Simulation summary

Q: What does MACE-MPA-0 (machine-learned potential) give for orthorhombic WMo2NbC4 (space group Imm2, #44)?
A: The average volume per atom is 10.6 Å³/atom.

Task: estimate the PET-MAD-S 1.6 (machine-learned potential) result for cubic MgSe (space group I-43m, #217).
Answer: average volume per atom 33.2 Å³/atom